Calculated properties

We ran hybrid DFT (HSE06) on a P atom occupying an O lattice site (P_O) in BaB2PbO6 (#148) (1 in every 24 substituted) and found that its ΔE_sub is 5.5 eV.

When a Sc atom occupying a Ta lattice site (Sc_Ta) in TiTaMoRu (#216) (1 in every 8 substituted) is calculated with hybrid DFT (HSE06), the ΔE_sub is 1.4 eV.

When Sn substituting for In (site 1 of 2) in InAlP2 (Aem2) (1 in 8) is calculated with PET-MAD-S 1.6 (machine-learned potential), the ΔE_sub is 0.8 eV.

We ran DFT (r2SCAN) on a Br atom occupying a Te lattice site (Br_Te) (site 3 of 3) in ZrTe3 (#11) (1 in every 24 substituted) (remark: doubtful: it includes the strain energy of another functional's geometry) and found that its ΔE_sub is -1.0 eV.

We ran HSE06+D3(BJ) on a Si atom occupying a Sb lattice site (Si_Sb) (next to 4 Se and 2 Te) in Bi4Sb2Se4Te5 (#1) (1 in every 4 substituted) and found that its ΔE_sub is 0.7 eV.

When a vanadium atom occupying a Ti lattice site in Ti2PS2 (#166) (1 in every 14 substituted) is calculated with MACE-MPA-0 (machine-learned potential) (remark: doubtful: it includes the strain energy of another functional's geometry), the ΔE_sub is 1.2 eV.

When an As atom occupying a Si lattice site (As_Si) (3-fold site) in Hf3Ni2Si4 (#12) (1 in every 12 substituted) is calculated with optB88-vdW (remark: doubtful: it includes the strain energy of another functional's geometry), the ΔE_sub is 0.8 eV.

We ran DFT (LDA) on a S atom occupying a Se lattice site (S_Se) (4-fold site) in Mo6BiSe8 (#148) (1 in every 16 substituted) (remark: doubtful: it includes the strain energy of another functional's geometry) and found that its ΔE_sub is -0.4 eV.

When a Sb atom occupying a S lattice site (Sb_S) in Hg2ZnSTe2 (#119) (1 in every 5 substituted) is calculated with AM05 (remark: doubtful: it includes the strain energy of another functional's geometry), the ΔE_sub is 0.8 eV.

We ran PET-OMat-S (machine-learned potential) on Sb substituting for Ge in KGeH3 (Pm) (1 in 6) and found that its ΔE_sub is 1.5 eV.

We ran r²SCAN+D3(BJ)-ATM on an Al atom occupying a Si lattice site (Al_Si) in CeMo2CSi2 (#123) (1 in every 8 substituted) and found that its ΔE_sub is 0.7 eV.

We ran DFT (r2SCAN) on a Ga atom occupying a Si lattice site (Ga_Si) (site 5 of 5) in Si5GeSn4 (#5) (1 in every 15 substituted) and found that its ΔE_sub is -0.1 eV.

We ran AM05 on a Se atom occupying an As lattice site (Se_As) (site 2 of 3) in In6As5Sb (#2) (1 in every 10 substituted) (remark: doubtful: it includes the strain energy of another functional's geometry) and found that its ΔE_sub is -0.9 eV.

We ran MACE-MPA-0 (machine-learned potential) on Mo substituting for Ir in fcc Ir (Fm-3m) (1 in 27) and found that its ΔE_sub is -1.2 eV.

We ran MS-B86bl on a Re atom occupying a Nb lattice site (Re_Nb) (5-fold site) in tetragonal Nb4N3 (1 in every 20 substituted) (remark: doubtful: it includes the strain energy of another functional's geometry) and found that its ΔE_sub is 3.1 eV.

We ran PET-MAD-S 1.6 (machine-learned potential) on an As atom occupying a Ge lattice site (As_Ge) (5-fold site) in LaRuGe3 (#107) (1 in every 15 substituted) and found that its ΔE_sub is -0.5 eV.